Calculated properties

Task: estimate the r2SCAN result for MgPt2SrZr (I-4m2).
Answer: average volume per atom 22.7 Å³/atom

Q: What does r2SCAN give for O8PbZr3 (I-42m)?
A: The electric field gradient (EFG) V_zz at lead nuclei is 17.9 ×10²¹ V/m² and the EFG asymmetry parameter η at the Pb site is 0.00.

Task: estimate the r2SCAN+U result for CoO8V3 (P1).
Answer: hole effective mass m_h* at 3° from the b* axis 3.1 mₑ and hole effective mass at 3 degrees from the crystallographic a direction 4.8 mₑ

Task: estimate the r2SCAN+U result for AgMo3O16P3 (P-1).
Answer: average volume of silver atoms by Bader partitioning 18.8 Å3, average volume of molybdenum atoms by Bader partitioning 10.0 Å3, average volume of phosphorus atoms by Bader partitioning 2.7 Å3 and average volume of oxygen atoms by Bader partitioning 15.3 Å3